Task: estimate the HSE06 result for the (010) face of intermetallic NiBi3 (Pnma) (6.1 Å film).
Answer: work function φ 3.96 eV

Q: What does HISS+SOC give for a (10-10) film of Pd2AuCuSn4 (about 11 Å thick, with Pb for the outermost Sn)?
A: The work function φ is 4.10 eV.

Task: estimate the BLYP result for the (110) face of La4As2TeS (Imma) (15.3 Å film).
Answer: work function φ 2.32 eV

Task: estimate the PBEsol result for a (110) film of TiV5 (about 14 Å thick ({211} on the underlying cubic axes)).
Answer: work function φ 3.94 eV

Task: estimate the PBEsol result for the (110) face of intermetallic Ta5Pt (C2/m) (12.7 Å film).
Answer: work function φ 3.80 eV

Task: estimate the r2SCAN result for a (001)-oriented slab of intermetallic TaV5W6 (about 13 Å thick ({110} on the underlying cubic axes), with Nb for the outermost V).
Answer: work function φ 4.83 eV

Q: What does LAK give for the (0001) face of molybdenum germanide (MoGe2) (P6222) (13.5 Å film)?
A: The work function φ is 4.19 eV.

Q: What does r2SCAN give for the (11-20) face of yttrium scandium nitride (YSc2N) (R-3m) (6.5 Å film)?
A: The work function φ is 3.11 eV.

Task: estimate the r2SCAN+D3(BJ) result for the (10-10) face of scandium zinc silicide (Sc4Zn3Si) (R-3m) (5.4 Å film).
Answer: work function φ 3.43 eV

Q: What does vdW-DF-C09 give for the (100) face of intermetallic MgPd5Zn2 (I4/mmm) (6.1 Å film)?
A: The work function φ is 4.56 eV.

Q: What does PBEsol give for the (100) face of hafnium nickel silicide (HfNiSi2) (P4/nmm) (11.0 Å film)?
A: The work function φ is 4.41 eV.

Q: What does HISS give for the (10-10) surface of Hf2NiAsP (P63/mmc) (6.5 Å film)?
A: The work function φ is 4.02 eV.

Task: estimate the r2SCAN result for the (100) face of hafnium boride (Hf2B3) (Cmcm) (6.9 Å film).
Answer: work function φ 4.59 eV

Q: What does r2SCAN give for the (101) face of intermetallic Sr4Zn (I4/m) (7.5 Å film)?
A: The work function φ is 2.49 eV.

Q: What does r2SCAN give for the (100) face of tantalum aluminum germanide (Ta4AlGe) (I422) (12.5 Å film)?
A: The work function φ is 3.78 eV.

Q: What does HSE06 give for the (010) face of Ba6PN2 (C2/m) (4.1 Å film)?
A: The work function φ is 1.83 eV.

Q: What does GAM give for the (10-10) face of intermetallic IrGa2 (P-62m) (18.4 Å film)?
A: The work function φ is 4.54 eV.

Task: estimate the PBEsol result for the (110) face of intermetallic TiNi2Ga (P4/mmm) (8.5 Å film).
Answer: work function φ 4.30 eV

Q: What does r2SCAN+SOC give for the (11-20) face of intermetallic Sc4Au3In (R-3m) (7.2 Å film)?
A: The work function φ is 3.85 eV.

Q: What does PBEsol give for the (10-10) surface of Zr2Ni4GaSb (P-3m1) (10.7 Å film)?
A: The work function φ is 3.73 eV.

Q: What does r2SCAN give for a (110)-oriented slab of intermetallic AuCu2Zn (about 9 Å thick ({101} on the underlying tetragonal axes), with Cd for the outermost Au) (remark: doubtful)?
A: The work function φ is 4.53 eV.

Task: estimate the PBEsol result for the (110) face of CsCl-type VTc (10.6 Å film).
Answer: work function φ 4.74 eV

Q: What does PBEsol give for a (11-20) film of Zr2InN (about 10 Å thick (on the ordered crystal's own axes), with Al for the outermost In)?
A: The work function φ is 3.29 eV.

Q: What does MVS give for the (010) face of Hf3PTe3 (P21/m) (7.6 Å film)?
A: The work function φ is 4.06 eV.